First-principles data

DFT (r2SCAN) predicts that the Ag interstitial in 4H-SiC (net spin 1 μB at charge 0 and 0 μB at charge -1, in a metastable form at charge -1) (remark: one charge is never the lowest (negative U); such values missed their lab check) has a photoluminescence linewidth at 0 K for recombination of a valence-band hole with the defect in charge state -1 of 0.37 eV.

DFT (r2SCAN) gives the Al–vacancy pair in Si (net spin 1 μB at charge 0 and 2 μB at charge -1) (remark: the spin is unsure; such values missed their lab check) a full width at half maximum of the emission band at 0 K for electron capture at charge 0 of 0.06 eV and a photoluminescence linewidth at 0 K for recombination of a valence-band hole with the defect in charge state -1 of 0.05 eV.

HISS predicts that the Ru interstitial in monoclinic HfO2 (net spin 0 μB at charge 0 and 1 μB at charge -1, in a metastable form at charge -1) (remark: one charge is never the lowest (negative U); the host also self-traps holes; such values missed their lab check) has a photoluminescence linewidth at 0 K for recombination of a valence-band hole with the defect in charge state -1 of 0.44 eV.

HISS predicts that the Ir interstitial in β-Si3N4 (net spin 1 μB at charge -2 and 0 μB at charge -3, in a metastable form at charge -3) (remark: one charge is never the lowest (negative U); such values missed their lab check) has a photoluminescence linewidth at 0 K for recombination of a valence-band hole with the defect in charge state -3 of 0.56 eV.

DFT (r2SCAN) gives Au on Ga's site in wurtzite GaN in P63mc (net spin 1 μB at charge -1 and 0 μB at charge -2) (remark: such values missed their lab check) a photoluminescence linewidth at 0 K for recombination of a valence-band hole with the defect in charge state -2 of 0.33 eV.

HISS predicts that Cr on In's site in bixbyite In2O3 in Ia-3 (on the In site with 6 O neighbours at a mean 2.18 Å, net spin 2 μB at charge +1 and 3 μB at charge 0, in a metastable form at charge +1) (remark: such values missed their lab check) has a full width at half maximum of the emission band at 0 K for electron capture at charge +1 of 0.59 eV.

DD-r2SCAN predicts that Re incorporated on the Zr sublattice in monoclinic ZrO2 (net spin 3 μB at charge 0 and 2 μB at charge -1) (remark: the host also self-traps holes; such values missed their lab check) has a photoluminescence linewidth at 0 K for recombination of a valence-band hole with the defect in charge state -1 of 0.55 eV.

DD-r2SCAN predicts that Ir incorporated on the In sublattice in InP (net spin 2 μB at charge 0 and 3 μB at charge -1) (remark: the spin is unsure; such values missed their lab check) has a full width at half maximum of the emission band at 0 K for electron capture at charge 0 of 0.13 eV and a photoluminescence linewidth at 0 K for recombination of a valence-band hole with the defect in charge state -1 of 0.13 eV.

HISS predicts that the Ir interstitial in alpha-quartz SiO2 (net spin 0 μB at charge +3 and 1 μB at charge +2, in a metastable form at charge +2) (remark: a lower electronic state was found; an unsure charge correction; such values missed their lab check) has a full width at half maximum of the emission band at 0 K for electron capture at charge +3 of 0.60 eV.

DD-r2SCAN gives a N vacancy in orthorhombic Si2N2O in Cmc2_1, orthorhombic (net spin 0 μB at charge +1 and 1 μB at charge 0) (remark: the same atoms are lower as another defect; such values missed their lab check) a full width at half maximum of the emission band at 0 K for electron capture at charge +1 of 0.58 eV and a photoluminescence linewidth at 0 K for recombination of a valence-band hole with the defect in charge state 0 of 0.60 eV.

HISS predicts that Pt incorporated on the Hf sublattice in monoclinic HfZrO4 in Pc, monoclinic (net spin 0 μB at charge 0 and 1 μB at charge -1) (remark: such values missed their lab check) has a full width at half maximum of the emission band at 0 K for electron capture at charge 0 of 0.63 eV.

hybrid DFT (HSE06) gives Ta on a lattice site in Ge (net spin 1 μB at charge 0 and 2 μB at charge -1) (remark: such values missed their lab check) a full width at half maximum of the emission band at 0 K for electron capture at charge 0 of 0.05 eV and a photoluminescence linewidth at 0 K for recombination of a valence-band hole with the defect in charge state -1 of 0.05 eV.

hybrid DFT (HSE06) predicts that S incorporated on the O sublattice in α-Al2O3 in R-3c, rhombohedral (net spin 1 μB at charge +1 and 0 μB at charge 0) (remark: one charge is never the lowest (negative U); such values missed their lab check) has a full width at half maximum of the emission band at 0 K for electron capture at charge +1 of 0.74 eV.